Formula, Symmetry, System, Functional, Remark, Specific surface energy [J m-2]
RbV₃O₈(0 0 1), No. 11, "Rb-terminated, with 2 O beneath", r²SCAN, -, 0.2
Ba₃Sn₂P₄(1 0 0), No. 14, "terminated by Ba (out of BaSn), with half a plane of P, half a plane of P, Sn, 2 Ba, Sn (out of BaSn) and P beneath", r2SCAN+rVV10, "The ionisation energy lies outside the usual range, so it may be wrong", 0.8